Simulation summary

## Ga2AlNSb2 [I-4m2]
GGA-PBE results
lattice constant a: 3.979 Å
lattice constant c: 17.38 Å
density: 5.116 g/cm³
mean distance to the nearest neighbour: 2.398 Å
shortest distance from Sb to its first shell of neighbours: 2.617 Å
longest distance from Sb to its first shell of neighbours: 2.654 Å

## Ta3Mo2CrN6 [P3m1]
GGA-PBEsol results
lattice constant a: 2.852 Å
lattice constant c: 16.90 Å
density: 12.14 g/cm³
mean distance to the nearest neighbour: 2.152 Å

## NbZr2O6 [P-3m1]
GGA-PBE results
lattice constant a: 3.593 Å
lattice constant c: 8.798 Å
density: 6.271 g/cm³
mean distance to the nearest neighbour: 2.183 Å
shortest distance from Zr to its first shell of neighbours: 2.206 Å
longest distance from Zr to its first shell of neighbours: 2.234 Å

## Zn2FeSi [Fm-3m], at a pressure of 12 GPa
GGA-PBE results
lattice constant a: 5.816 Å
density: 7.249 g/cm³
mean distance to the nearest neighbour: 2.518 Å
mean distance from the Fe site to its 8 nearest neighbours: 2.518 Å

## CaPbTi2O6 [P4mm], at a pressure of 10 GPa
GGA-PBE results
lattice constant a: 3.848 Å
lattice constant c: 7.824 Å
density: 6.293 g/cm³
mean distance to the nearest neighbour: 2.019 Å
shortest distance from Ca to its first shell of neighbours: 2.494 Å
longest distance from Ca to its first shell of neighbours: 2.494 Å

## BaCo2As4 [Fddd]
GGA-PBE results
lattice constant a: 5.748 Å
lattice constant b: 9.943 Å
lattice constant c: 20.92 Å

## K5AgS3 [P-62m], ε_biax = +0.5% in the (0001) plane
GGA-PBE results
lattice constant a: 8.620 Å
lattice constant c: 4.735 Å
density: 2.177 g/cm³
mean distance to the nearest neighbour: 2.907 Å
shortest distance from S to its first shell of neighbours: 2.532 Å
longest distance from S to its first shell of neighbours: 2.532 Å

## NbNO [I4_1md], under uniaxial strain of +1% in the [110] direction
GGA-PBE results
lattice constant a: 3.946 Å
lattice constant c: 10.34 Å
density: 5.071 g/cm³
mean distance to the nearest neighbour: 1.940 Å
shortest distance from Nb to its first shell of neighbours: 1.920 Å
longest distance from Nb to its first shell of neighbours: 2.082 Å